DFT results

Fe2NaAs2 (I4/mmm), nonmagnetic calculation
functional: DFT (r2SCAN)
volumetric mass density: 5.89 g/cm3
cohesive energy: 3.30 eV/atom
N(EF): 0.732 per eV per atom

NiCuSn2 (P63/mmc), no spin
functional: DFT (r2SCAN)
volumetric mass density: 8.14 g/cm3
cohesive energy: 3.86 eV/atom
N(EF): 0.306 per eV per atom

Rb2SnF6 (P-3m1)
functional: DFT (r2SCAN)
volumetric mass density: 4.43 g/cm3
E_compound − E_competing phases: -71 meV per atom
cohesive energy: 4.11 eV/atom

Co2BeO4 (Fd-3m)
functional: r²SCAN+U
volumetric mass density: 5.60 g/cm3
E_compound − E_competing phases: 14 meV per atom

BiYF6 (Amm2)
functional: DFT (r2SCAN)
volumetric mass density: 6.72 g/cm3
E_compound − E_competing phases: 30 meV per atom
cohesive energy: 4.98 eV/atom

AlHgS2 (P2_1/c)
functional: r²SCAN+rVV10
volumetric mass density: 5.34 g/cm3
E_compound − E_competing phases: 24 meV per atom
cohesive energy: 3.50 eV/atom

CsPbBiS3 (P3m1)
functional: r²SCAN+rVV10
volumetric mass density: 6.14 g/cm3
cohesive energy: 3.45 eV/atom

Sn3SrBa3Si (Pmm2)
functional: DFT-PBEsol
volumetric mass density: 5.21 g/cm3
N(EF): 0.37 per eV per atom

RbTaPdAs2 (I-4m2)
functional: r²SCAN+rVV10
volumetric mass density: 7.15 g/cm3
E_compound − E_competing phases: -7 meV per atom
cohesive energy: 4.56 eV/atom
N(EF): 0.16 per eV per atom

RuRe2B (Cmcm)
functional: DFT (r2SCAN)
volumetric mass density: 16.59 g/cm3
E_compound − E_competing phases: 47 meV per atom
cohesive energy: 7.08 eV/atom
N(EF): 0.58 per eV per atom

LiCa2NpO6 (P21/c)
functional: DFT (r2SCAN)
volumetric mass density: 5.44 g/cm3
E_compound − E_competing phases: 48 meV per atom
cohesive energy: 5.65 eV/atom

Al2YSi2 (P-3m1)
functional: DFT (r2SCAN)
volumetric mass density: 3.31 g/cm3
E_compound − E_competing phases: -14 meV per atom
N(EF): 0.31 per eV per atom

Pd5Ga3 (Cmmm)
functional: DFT-PBE
volumetric mass density: 10.23 g/cm3
E_compound − E_competing phases: 23 meV per atom
cohesive energy: 3.92 eV/atom
N(EF): 0.37 per eV per atom

OsSbP (Pmn2_1)
functional: vdW-DF3-opt2
volumetric mass density: 10.47 g/cm3
E_compound − E_competing phases: 65 meV per atom

Al2Sc2SiC3O2 (P3m1)
functional: DFT (r2SCAN)
volumetric mass density: 3.51 g/cm3
E_compound − E_competing phases: 84 meV per atom
cohesive energy: 6.36 eV/atom

BaReH9 (P63/mmc)
functional: DFT (r2SCAN)
volumetric mass density: 4.88 g/cm3
E_compound − E_competing phases: -118 meV per atom
cohesive energy: 3.13 eV/atom
experiment: density = 4.86 g/cm³

galena (lead sulphide)
functional: r²SCAN+rVV10
volumetric mass density: 7.58 g/cm3
cohesive energy: 3.76 eV/atom
experiment: density = 7.6 g/cm³ (rock salt, 300 K), cohesive energy = 574.2 kJ/mol (298.15 K, atomisation enthalpy at 298 K)

Ru3TcB6 (P3m1)
functional: DFT (r2SCAN)
volumetric mass density: 8.24 g/cm3
cohesive energy: 6.61 eV/atom
N(EF): 0.197 per eV per atom

InMg2Li (Fm-3m)
functional: DFT (r2SCAN)
volumetric mass density: 3.43 g/cm3
E_compound − E_competing phases: -3 meV per atom
cohesive energy: 2.05 eV/atom
N(EF): 0.27 per eV per atom

Ca2ScSbO6 (Fm-3m)
functional: r²SCAN+rVV10
volumetric mass density: 4.53 g/cm3
E_compound − E_competing phases: 132 meV per atom
cohesive energy: 5.76 eV/atom

Cd8Te7Cl2 (Cm)
functional: r²SCAN+rVV10
volumetric mass density: 5.23 g/cm3
E_compound − E_competing phases: 60 meV per atom
cohesive energy: 2.43 eV/atom

Zr2CAs (P6_3/mmc)
functional: DFT (r2SCAN)
volumetric mass density: 6.78 g/cm3
E_compound − E_competing phases: 29 meV per atom
cohesive energy: 6.60 eV/atom
N(EF): 0.52 per eV per atom

K2SiH3F3 (R3m)
functional: r²SCAN+rVV10
volumetric mass density: 2.30 g/cm3
cohesive energy: 3.68 eV/atom

trisodium antimonate (P2/c)
functional: r²SCAN+rVV10
volumetric mass density: 4.42 g/cm3
E_compound − E_competing phases: -104 meV per atom
cohesive energy: 4.07 eV/atom

Au4KRb (Cmcm)
functional: r²SCAN+rVV10
volumetric mass density: 8.99 g/cm3
E_compound − E_competing phases: 129 meV per atom
cohesive energy: 2.99 eV/atom
N(EF): 0.30 per eV per atom

Pd2CaP2 (I4/mmm)
functional: r²SCAN+rVV10
volumetric mass density: 6.34 g/cm3
E_compound − E_competing phases: -13 meV per atom
cohesive energy: 4.57 eV/atom
N(EF): 0.35 per eV per atom

IrNaS2 (R-3m)
functional: r²SCAN+rVV10
volumetric mass density: 6.63 g/cm3
E_compound − E_competing phases: 14 meV per atom
cohesive energy: 4.56 eV/atom

Ag4KAs2 (R-3m)
functional: r²SCAN+rVV10
volumetric mass density: 6.76 g/cm3
E_compound − E_competing phases: 69 meV per atom
cohesive energy: 2.94 eV/atom
N(EF): 0.26 per eV per atom

β-NaFeO2-type zinc germanium dinitride
functional: r²SCAN+rVV10
volumetric mass density: 6.12 g/cm3
E_compound − E_competing phases: -235 meV per atom
cohesive energy: 4.23 eV/atom

InVO4 (Cmm2), no spin
functional: r²SCAN+rVV10
volumetric mass density: 5.45 g/cm3
cohesive energy: 5.42 eV/atom
experiment: InVO4 (phase not stated): density = 4.61 g/cm³ (crystalline phase)

tungsten aluminium boride MAB phase
functional: DFT (r2SCAN)
volumetric mass density: 10.64 g/cm3
E_compound − E_competing phases: -20 meV per atom
cohesive energy: 6.24 eV/atom
N(EF): 0.19 per eV per atom

GaCaSiH (P3m1)
functional: r²SCAN+rVV10
volumetric mass density: 3.43 g/cm3
E_compound − E_competing phases: 14 meV per atom
cohesive energy: 3.58 eV/atom